* Ag2Au3Sc5O10 (Cmcm): DFT (r2SCAN) ΔHf -2.47 eV atom⁻¹